Simulation summary

PBEsol on HSE06 geometries predicts that Cu on Si's site in diamond cubic Si (Fd-3m) (charge -2, spin 1/2, about Cs symmetry, nucleus: Si with 1 Cu at 2.27 Å and 3 Si at 2.33 to 2.37 Å, 3.61 Å from the atom with the most spin, mean of 2 alike) has a net spin on the atom (in its Voronoi cell) of 0.065 electrons.